pair of neutral He and Hf atoms in vacuum, lowest-energy state found, zero impact parameter, as a function of c.m. collision energy by scalar-relativistic Hartree-Fock (remark: not checked against measurements) → apsis of the collision at 300 eV 0.4679 Å, apsis of the collision at 1000 eV 0.2947 Å, apsis of the collision at 3000 eV 0.1816 Å
an isolated pair of neutral Br and La atoms, lowest electronic state found, head-on collision, by centre-of-mass energy by scalar-relativistic MP2 (remark: not checked against measurements) → apsis of the collision at 1000 eV 0.691 Å, apsis of the collision at 3000 eV 0.4863 Å
pair of neutral V and Ga atoms in vacuum, lowest-energy state found, zero impact parameter, as a function of c.m. collision energy by scalar-relativistic LDA (remark: not checked against measurements) → apsis of the collision at 1 eV 1.787 Å, apsis of the collision at 3 eV 1.682 Å, apsis of the collision at 10 eV 1.476 Å, apsis of the collision at 30 eV 1.240 Å, apsis of the collision at 100 eV 0.981 Å, apsis of the collision at 300 eV 0.743 Å
pair of neutral Co and Mo atoms in vacuum, lowest-energy state found, zero impact parameter, as a function of c.m. collision energy by scalar-relativistic r2SCAN (remark: not checked against measurements; r2SCAN's free Co atom has a configuration that isn't the lowest in CCSD(T)) → apsis of the collision at 1 eV 1.681 Å, apsis of the collision at 3 eV 1.569 Å, apsis of the collision at 10 eV 1.405 Å, apsis of the collision at 30 eV 1.224 Å, apsis of the collision at 100 eV 1.001 Å
pair of neutral Fe and Co atoms in vacuum, lowest-energy state found, zero impact parameter, as a function of c.m. collision energy by scalar-relativistic MP2 (remark: not checked against measurements; far from CCSD(T), as second order isn't enough) → apsis of the collision at 3 eV 1.289 Å, apsis of the collision at 10 eV 1.218 Å, apsis of the collision at 30 eV 1.091 Å
pair of neutral Mo and Au atoms in vacuum, lowest-energy state found, zero impact parameter, as a function of c.m. collision energy by scalar-relativistic LDA (remark: not checked against measurements) → apsis of the collision at 1000 eV 0.732 Å, apsis of the collision at 3000 eV 0.535 Å
isolated neutral Sr–Sr atom pair, lowest-energy state found, zero impact parameter, as a function of c.m. collision energy by scalar-relativistic PBE0 (remark: not checked against measurements) → apsis of the collision at 1 eV 3.137 Å, apsis of the collision at 3 eV 2.446 Å, apsis of the collision at 10 eV 1.922 Å, apsis of the collision at 30 eV 1.558 Å, apsis of the collision at 100 eV 1.200 Å, apsis of the collision at 300 eV 0.905 Å
pair of neutral Nb and Cs atoms in vacuum, lowest-energy state found, zero impact parameter, as a function of c.m. collision energy by scalar-relativistic ωB97M-V (remark: not checked against measurements) → apsis of the collision at 1 eV 2.292 Å, apsis of the collision at 3 eV 2.101 Å, apsis of the collision at 10 eV 1.843 Å, apsis of the collision at 30 eV 1.575 Å, apsis of the collision at 100 eV 1.266 Å, apsis of the collision at 300 eV 0.981 Å
pair of neutral K and Hf atoms in vacuum, lowest-energy state found, zero impact parameter, as a function of c.m. collision energy by scalar-relativistic PBE0 (remark: not checked against measurements; lacks spin-orbit coupling, which matters here) → apsis of the collision at 1 eV 2.381 Å, apsis of the collision at 3 eV 2.050 Å, apsis of the collision at 10 eV 1.701 Å, apsis of the collision at 30 eV 1.403 Å, apsis of the collision at 100 eV 1.087 Å
isolated neutral Re–Re atom pair, lowest-energy state found, zero impact parameter, as a function of c.m. collision energy by scalar-relativistic LDA (remark: not checked against measurements) → apsis of the collision at 300 eV 0.981 Å, apsis of the collision at 1000 eV 0.760 Å, apsis of the collision at 3000 eV 0.579 Å
pair of neutral P and Sc atoms in vacuum, lowest-energy state found, zero impact parameter, as a function of c.m. collision energy by scalar-relativistic Hartree-Fock (remark: not checked against measurements) → apsis of the collision at 1000 eV 0.4448 Å, apsis of the collision at 3000 eV 0.2883 Å
pair of neutral C and Hg atoms in vacuum, lowest-energy state found, zero impact parameter, as a function of c.m. collision energy by scalar-relativistic ωB97M-V (remark: not checked against measurements) → apsis of the collision at 1 eV 1.699 Å, apsis of the collision at 3 eV 1.560 Å, apsis of the collision at 10 eV 1.349 Å, apsis of the collision at 30 eV 1.126 Å, apsis of the collision at 100 eV 0.875 Å, apsis of the collision at 300 eV 0.666 Å
an isolated pair of neutral O and Na atoms, lowest electronic state found, head-on collision, by centre-of-mass energy by scalar-relativistic LDA (remark: not checked against measurements) → apsis of the collision at 1000 eV 0.2918 Å, apsis of the collision at 3000 eV 0.1638 Å
pair of neutral Li and V atoms in vacuum, lowest-energy state found, zero impact parameter, as a function of c.m. collision energy by scalar-relativistic ωB97M-V (remark: not checked against measurements) → apsis of the collision at 1 eV 1.668 Å, apsis of the collision at 3 eV 1.456 Å, apsis of the collision at 10 eV 1.122 Å, apsis of the collision at 30 eV 0.876 Å, apsis of the collision at 100 eV 0.621 Å, apsis of the collision at 300 eV 0.4174 Å
pair of neutral Cd and Xe atoms in vacuum, lowest-energy state found, zero impact parameter, as a function of c.m. collision energy by scalar-relativistic Hartree-Fock (remark: not checked against measurements) → apsis of the collision at 1 eV 2.882 Å, apsis of the collision at 3 eV 2.402 Å, apsis of the collision at 10 eV 1.952 Å, apsis of the collision at 30 eV 1.600 Å, apsis of the collision at 100 eV 1.266 Å, apsis of the collision at 300 eV 1.006 Å
pair of neutral Sr and Rh atoms in vacuum, lowest-energy state found, zero impact parameter, as a function of c.m. collision energy by scalar-relativistic r2SCAN (remark: not checked against measurements) → apsis of the collision at 1 eV 1.759 Å, apsis of the collision at 3 eV 1.688 Å, apsis of the collision at 10 eV 1.548 Å, apsis of the collision at 30 eV 1.363 Å, apsis of the collision at 100 eV 1.125 Å, apsis of the collision at 300 eV 0.906 Å
pair of neutral Zr and Ag atoms in vacuum, lowest-energy state found, zero impact parameter, as a function of c.m. collision energy by scalar-relativistic CCSD(T) (remark: not checked against measurements) → apsis of the collision at 1 eV 2.071 Å, apsis of the collision at 3 eV 1.927 Å, apsis of the collision at 10 eV 1.686 Å, apsis of the collision at 30 eV 1.434 Å, apsis of the collision at 100 eV 1.155 Å, apsis of the collision at 300 eV 0.919 Å
pair of neutral Be and Pd atoms in vacuum, lowest-energy state found, zero impact parameter, as a function of c.m. collision energy by scalar-relativistic Hartree-Fock (remark: not checked against measurements) → apsis of the collision at 1 eV 1.520 Å, apsis of the collision at 3 eV 1.400 Å, apsis of the collision at 10 eV 1.205 Å, apsis of the collision at 30 eV 0.999 Å, apsis of the collision at 100 eV 0.766 Å, apsis of the collision at 300 eV 0.550 Å
pair of neutral F and Ca atoms in vacuum, lowest-energy state found, zero impact parameter, as a function of c.m. collision energy by scalar-relativistic ωB97M-V (remark: not checked against measurements) → apsis of the collision at 1000 eV 0.3718 Å, apsis of the collision at 3000 eV 0.2278 Å
an isolated pair of neutral Y and Cs atoms, lowest electronic state found, head-on collision, by centre-of-mass energy by scalar-relativistic ωB97M-V (remark: not checked against measurements) → apsis of the collision at 1000 eV 0.707 Å, apsis of the collision at 3000 eV 0.502 Å
pair of neutral Ba and Hg atoms in vacuum, lowest-energy state found, zero impact parameter, as a function of c.m. collision energy by scalar-relativistic LDA (remark: not checked against measurements) → apsis of the collision at 1 eV 2.562 Å, apsis of the collision at 3 eV 2.270 Å, apsis of the collision at 10 eV 1.915 Å, apsis of the collision at 30 eV 1.609 Å, apsis of the collision at 100 eV 1.298 Å, apsis of the collision at 300 eV 1.041 Å
an isolated pair of neutral Na and Co atoms, lowest electronic state found, head-on collision, by centre-of-mass energy by scalar-relativistic MP2 (remark: not checked against measurements) → apsis of the collision at 1 eV 1.798 Å, apsis of the collision at 3 eV 1.610 Å, apsis of the collision at 10 eV 1.347 Å, apsis of the collision at 30 eV 1.098 Å, apsis of the collision at 100 eV 0.847 Å, apsis of the collision at 300 eV 0.617 Å
pair of neutral Be and Co atoms in vacuum, lowest-energy state found, zero impact parameter, as a function of c.m. collision energy by scalar-relativistic MP2 (remark: not checked against measurements) → apsis of the collision at 30 eV 0.859 Å, apsis of the collision at 100 eV 0.649 Å, apsis of the collision at 300 eV 0.4617 Å, apsis of the collision at 1000 eV 0.2895 Å, apsis of the collision at 3000 eV 0.1749 Å
an isolated pair of neutral F and Na atoms, lowest electronic state found, head-on collision, by centre-of-mass energy by scalar-relativistic Hartree-Fock (remark: not checked against measurements) → apsis of the collision at 1000 eV 0.3063 Å, apsis of the collision at 3000 eV 0.1752 Å
pair of neutral Be and Al atoms in vacuum, lowest-energy state found, zero impact parameter, as a function of c.m. collision energy by scalar-relativistic ωB97M-V (remark: not checked against measurements) → apsis of the collision at 1 eV 1.841 Å, apsis of the collision at 3 eV 1.600 Å, apsis of the collision at 10 eV 1.268 Å, apsis of the collision at 30 eV 0.910 Å, apsis of the collision at 100 eV 0.615 Å, apsis of the collision at 300 eV 0.4154 Å
pair of neutral Ni and Cd atoms in vacuum, lowest-energy state found, zero impact parameter, as a function of c.m. collision energy by scalar-relativistic CCSD(T) (remark: not checked against measurements; less sure, as one determinant describes the pair poorly) → apsis of the collision at 10 eV 1.605 Å, apsis of the collision at 30 eV 1.362 Å
pair of neutral Ne and Au atoms in vacuum, lowest-energy state found, zero impact parameter, as a function of c.m. collision energy by scalar-relativistic r2SCAN (remark: not checked against measurements) → apsis of the collision at 1000 eV 0.529 Å, apsis of the collision at 3000 eV 0.3612 Å
pair of neutral Co and Sn atoms in vacuum, lowest-energy state found, zero impact parameter, as a function of c.m. collision energy by scalar-relativistic ωB97M-V (remark: not checked against measurements) → apsis of the collision at 1 eV 1.906 Å, apsis of the collision at 3 eV 1.797 Å, apsis of the collision at 10 eV 1.603 Å, apsis of the collision at 30 eV 1.370 Å, apsis of the collision at 100 eV 1.100 Å, apsis of the collision at 300 eV 0.855 Å
pair of neutral Be and La atoms in vacuum, lowest-energy state found, zero impact parameter, as a function of c.m. collision energy by scalar-relativistic r2SCAN (remark: not checked against measurements) → apsis of the collision at 300 eV 0.597 Å, apsis of the collision at 1000 eV 0.3834 Å, apsis of the collision at 3000 eV 0.2389 Å
pair of neutral Ne and Ag atoms in vacuum, lowest-energy state found, zero impact parameter, as a function of c.m. collision energy by scalar-relativistic ωB97M-V (remark: not checked against measurements) → apsis of the collision at 1 eV 2.030 Å, apsis of the collision at 3 eV 1.750 Å, apsis of the collision at 10 eV 1.466 Å, apsis of the collision at 30 eV 1.219 Å, apsis of the collision at 100 eV 0.945 Å, apsis of the collision at 300 eV 0.706 Å
pair of neutral Rb and Hf atoms in vacuum, lowest-energy state found, zero impact parameter, as a function of c.m. collision energy by scalar-relativistic LDA (remark: not checked against measurements; lacks spin-orbit coupling, which matters here) → apsis of the collision at 1 eV 2.300 Å, apsis of the collision at 3 eV 2.063 Å, apsis of the collision at 10 eV 1.769 Å, apsis of the collision at 30 eV 1.489 Å, apsis of the collision at 100 eV 1.183 Å
an isolated pair of neutral Si and W atoms, lowest electronic state found, head-on collision, by centre-of-mass energy by scalar-relativistic r2SCAN (remark: not checked against measurements; lacks spin-orbit coupling, which matters here) → apsis of the collision at 1 eV 1.750 Å, apsis of the collision at 3 eV 1.673 Å, apsis of the collision at 10 eV 1.511 Å, apsis of the collision at 30 eV 1.299 Å, apsis of the collision at 100 eV 1.035 Å